the ScNi2P2 (100) surface (I4/mmm) (thickness t = 3.7 Å) was studied in r2SCAN+rVV10, where its electron work function equals 4.28 eV. the HfZrSbAs (11-20) surface (P-3m1) (thickness t = 7.7 Å) was studied in DFT-r2SCAN, where its electron work function equals 4.10 eV. Within PBEsol+D3, the AgCuO2 (001) surface (P2_1/c) (thickness t = 4.8 Å) is found to have an electron work function of 5.89 eV. the Sc3Sb2S (11-20) surface (P-3m1) (thickness t = 3.9 Å) was studied in DFT-r2SCAN, where its electron work function equals 3.78 eV. A (100) film of CaPt2Ga2 (about 8 Å thick (on the ordered crystal's own axes)) was studied in DFT-HSE06, where its electron work function equals 3.81 eV. the Zr2PtPdGa2 (11-20) surface (P-6m2) (thickness t = 4.5 Å) was studied in DFT-r2SCAN, where its electron work function equals 4.42 eV. the Au4Zn (10-11) surface (R-3m) (thickness t = 7.5 Å) was studied in DFT-PBEsol, where its electron work function equals 4.90 eV. the Ti5Ru3 (110) surface (P4/mmm) (thickness t = 4.3 Å) was studied in DFT-r2SCAN, where its electron work function equals 4.24 eV. Within r2SCAN+rVV10, the TiWCr2N2 (110) surface (P4mm) (thickness t = 4.1 Å) is found to have an electron work function of 4.06 eV. Within DFT-r2SCAN, a (010)-oriented film of Ir2MnTe6 (~8 Å thick, indexed on the ordered crystal's axes, outermost Ir replaced by Nb) is found to have an electron work function of 4.78 eV. A (10-11)-oriented film of CoPt4 (t_film ≈ 7 Å, surface ∥ parent {733}_cubic) was studied in DFT-PBEsol, where its electron work function equals 5.62 eV. Within r2SCAN+SOC, the Zr4CuSe4S4 (001) surface (F-43m) (thickness t = 10.4 Å) is found to have an electron work function of 4.59 eV.